Simulation summary

Ag9Si2O8(NO3) (P1) by DFT-r2SCAN => energy above hull 8 meV/atom, cohesive energy 4.03 eV/atom, density 6.34 g/cm³
InMg (I4_1/amd, No. 141) by DFT-r2SCAN => electrons per atom (filled shells, In 5s) 1.5, band centre from the Fermi level (filled shells, In 5s) -5.28 eV, electrons per atom (filled shells, In 5p) 2.7, band centre from the Fermi level (filled shells, In 5p) -3.02 eV
LiSbS2 (C2/c) by DFT-r2SCAN => mean Bader basin volume (Li) 4.1 Å³, mean Bader basin volume (Sb) 21.3 Å³, mean Bader basin volume (S) 30.4 Å³
As4MnNi (P2/m, No. 10) by DFT-r2SCAN => elastic constant (C46) -6.8 GPa
HfSiW (Pnma, No. 62) by DFT-r2SCAN => shear modulus 119 GPa, Young's modulus 301 GPa, Poisson ratio 0.26, density 13.1 g/cm³, hydrostatic bulk modulus 210 GPa, universal anisotropy index 0.68
Br6CsCu2Li2 (P-1, No. 2) by DFT-HSE06 => calculated least direct gap 0.67 eV
BiCuO2 (P6_3/mmc, No. 194) by DFT-r2SCAN => shear modulus 20.0 GPa, Young's modulus 56.6 GPa, Poisson ratio 0.41, density 7.35 g/cm³, hydrostatic bulk modulus 106 GPa, universal anisotropy index 3.3
In5IBr4 (C2/m) by r2SCAN+rVV10 => formation energy -0.63 eV per atom
Al3LaPd (I4mm, No. 107) by DFT-r2SCAN => volume 20.4 Å³ per atom
FeSb4 (C222_1, No. 20) by DFT-r2SCAN => formation energy 0.12 eV per atom
Ga2HfPd8 (C2/m, No. 12) by DFT-r2SCAN => permittivity at 633 nm (ε1) -1.4, permittivity at 633 nm (ε2) 19
IrMn2Mo (Imm2, No. 44) by DFT-r2SCAN => net magnetic moment 0.00 μB per atom